Computed values

(11-20) Mg2SrAs2 surface (space group No. 164), 8.8 Å slab by PBEsol -> surface energy per unit area 0.84 J m⁻²
(110) PdPtFe2 surface (space group No. 123), 3.8 Å slab by EAM (force field) -> surface energy per unit area 2.22 J m⁻²
(11-20) Pb2SrTe3 surface (space group No. 164), 9.2 Å slab by r2SCAN+rVV10 (remark: doubtful: it includes the strain energy of another functional's geometry) -> surface energy per unit area 0.50 J m⁻²
(100) PdPtZr6 surface (space group No. 139), 9.3 Å slab by EAM (force field) -> surface energy per unit area 1.43 J m⁻²